When the reaction Ge-S + HCl → Ge-Cl + H-S of one molecule with one Ge-S bond in glassy GeS₂ (final state, r(Ge–S) = 2.14 Å before reaction, one bond chosen for a low product energy, attacked GeS_3, leaving SGe_2, angle to the bond 104°) is calculated with r2SCAN+rVV10 (remark: a learned potential made the glass; the molecule splits at another bond first; the attacked bond doesn't fully break), the distance from the attacked Ge to the leaving S is 2.34 Å, the distance from the attacked Ge to the molecule's Cl is 2.13 Å, the distance from the molecule's Cl to the transferred H is 3.28 Å and the distance from the leaving S to the transferred H is 1.36 Å.